* Cs$_2$CaTa$_6$Cl$_{18}$ [R$\bar{3}$]: r2SCAN meta-GGA wavenumber of the most intense infrared band 214 cm⁻¹, integrated IR intensity (strongest peak) 778 km/mol, total infrared intensity 3423 km/mol, wavenumber of the highest-lying longitudinal polar phonon 327 cm⁻¹
* Sr$_2$TiO$_4$ [P2$_1$/c]: r2SCAN meta-GGA wavenumber of the most intense infrared band 676 cm⁻¹, integrated IR intensity (strongest peak) 977 km/mol, total infrared intensity 4819 km/mol, wavenumber of the highest-lying longitudinal polar phonon 859 cm⁻¹